Q: What does AM05 give for a P_i× center in trigonal ordered Hf0.25Zr0.75P (P3m1, no. 156) (periodic cell with 32 atoms)?
A: The density of states within about 0.4 eV of the Fermi level is 0.420 states/eV per atom.

Q: What does MS-B86bl give for Ca2Ni12P7 (P-6)?
A: The density of states within about 0.4 eV of the Fermi level is 0.539 states/eV per atom.

Q: What does MS0 give for VSe2 (P-6m2)?
A: The density of states within about 0.4 eV of the Fermi level is 0.160 states/eV per atom, the spin polarisation near the Fermi level is 55.52 % and the largest spin moment on one atom is 1.182 μB.

Q: What does hybrid DFT (HSE06) give for a Si_Sb center in hexagonal Pd2InSb (P-6m2, no. 187) (1 in every 8 substituted)?
A: The density of states within about 0.4 eV of the Fermi level is 0.402 states/eV per atom.